optB86b-vdW predicts that ordered ZrTe₀.₅Se₀.₅ (Pmc2₁, orthorhombic) has a density of states within about 0.4 eV of the Fermi level of 0.454 states/eV per atom. WC gives IrNi4 (I4/m) a density of states within about 0.4 eV of the Fermi level of 1.687 states/eV per atom and a largest spin moment on one atom of 0.000 μB.